r²SCAN molecular dynamics run on Si(111), with one OH on each top Si atom, recoil ejection of Si(OH) from the surface, single 7.871 eV recoil event, entire Si(OH) fragment knocked perpendicularly away from the surface, initially held by 3 Si–Si bonds with its Si atom 2.15 Å lower than the highest atom, lateral cell area 1.15 nm², 0 K finished: maximum retarding force on the recoiling Si(OH) fragment = 4.69 eV/Å, Δz of Si(OH) at F_max = 1.09 Å, polar ejection angle θ of Si(OH) at the moment of escape = 6 deg, translational kinetic energy of Si(OH) parallel to the surface at the moment of escape = 0.01 eV, internal (rotational + vibrational) kinetic energy of the ejected Si(OH) as it comes clear = 0.11 eV, kinetic energy in the slab upon escape of the Si(OH) species = 0.51 eV